1. non-crystalline In–Ga–Zn oxide with [In]:[Ga]:[Zn] = 1:3:2, O atom (neighbours Ga at 1.93 Å (which has 4 O), Ga at 1.96 Å (3 O), Ga at 2.01 Å (4 O), In at 2.41 Å (5 O); 2.36 Å from the defect) at an O vacancy (charge 0; the missing O was bonded to 3 Ga; nearest metals Ga at 1.4 Å, Ga at 1.7 Å, Ga at 2.1 Å, Ga at 3.5 Å and Ga at 3.5 Å), 1 eV broadening, energies calibrated against the measured ZnO peak: r2SCAN with a full core hole (remark: such values missed their lab check; a learned potential made the glass) onset energy of the oxygen K-edge NEXAFS spectrum at the 0.25 Mb level 532.60 eV, centre of gravity of the oxygen K-edge X-ray absorption spectrum over 528–548 eV 538.46 eV, O K-edge XAS peak position (1st of 3 peaks) 533.8 eV, hν at the 2nd of 3 O K-edge absorption maxima 536.4 eV, O K-edge absorption peak energy (3rd of 3 peaks) 538.4 eV
2. a-InGaZnO4 (cooling rate 270 K/ps), O atom (of a hydroxyl; neighbours Zn at 2.08 Å (which has 5 O), Zn at 2.11 Å (4 O), In at 2.19 Å (5 O); H at 0.975 Å; 0.98 Å from the defect) at interstitial H (charge +1; as a hydroxyl; nearest metals Zn at 2.5 Å, Zn at 2.5 Å, In at 2.7 Å, Ga at 3.0 Å and Ga at 3.0 Å), 1 eV broadening, energies calibrated against the measured ZnO peak: r2SCAN with a full core hole (remark: such values missed their lab check; a learned potential made the glass) onset energy of the oxygen K-edge NEXAFS spectrum at the 0.25 Mb level 533.74 eV, centre of gravity of the oxygen K-edge X-ray absorption spectrum over 528–548 eV 539.19 eV, O K-edge XAS peak position (1st of 3 peaks) 536.1 eV, hν at the 2nd of 3 O K-edge absorption maxima 539.3 eV, O K-edge absorption peak energy (3rd of 3 peaks) 542.3 eV
3. amorphous In-Ga-Zn oxide (In:Ga:Zn = 1:2:1), O atom (neighbours Ga at 1.82 Å (which has 4 O), Zn at 1.92 Å (4 O), Zn at 1.93 Å (4 O)), defect-free, quenched sample 2, rearranged to a lower form, 1 eV broadening, energy scale calibrated to ZnO's measured peak: r2SCAN with a full core hole (remark: such values missed their lab check; a learned potential made the glass) onset energy of the oxygen K-edge NEXAFS spectrum at the 0.25 Mb level 532.32 eV, centre of gravity of the oxygen K-edge X-ray absorption spectrum over 528–548 eV 538.87 eV, O K-edge XAS peak position (1st of 3 peaks) 534.4 eV, hν at the 2nd of 3 O K-edge absorption maxima 537.3 eV, O K-edge absorption peak energy (3rd of 3 peaks) 546.3 eV
4. amorphous In-Ga-Zn oxide (In:Ga:Zn = 1:1:2), O atom (neighbours Ga at 1.83 Å (which has 4 O), Zn at 1.94 Å (4 O), Zn at 1.94 Å (5 O)), defect-free, quenched sample 4, 1 eV broadening, energy scale calibrated to ZnO's measured peak: r2SCAN with a full core hole (remark: such values missed their lab check; a learned potential made the glass) onset energy of the oxygen K-edge NEXAFS spectrum at the 0.25 Mb level 532.36 eV, centre of gravity of the oxygen K-edge X-ray absorption spectrum over 528–548 eV 538.70 eV, O K-edge XAS peak position (1st of 3 peaks) 534.2 eV, hν at the 2nd of 3 O K-edge absorption maxima 535.7 eV, O K-edge absorption peak energy (3rd of 3 peaks) 538.0 eV
5. non-crystalline In–Ga–Zn oxide with [In]:[Ga]:[Zn] = 1:3:6, O atom (neighbours Ga at 1.88 Å (which has 4 O), Zn at 1.93 Å (4 O), Zn at 1.96 Å (4 O)), no defects, quench #3, broadening = 1 eV, energy calibrated to expt. ZnO peak: r2SCAN with a full core hole (remark: such values missed their lab check; a learned potential made the glass) onset energy of the oxygen K-edge NEXAFS spectrum at the 0.25 Mb level 532.42 eV, centre of gravity of the oxygen K-edge X-ray absorption spectrum over 528–548 eV 538.28 eV, energy of the absorption maximum in the single-peaked O K-edge spectrum 535.3 eV